La2ScAlS6 (P21/c) by r2SCAN -> electronic band gap at the r2SCAN level without SOC 2.20 eV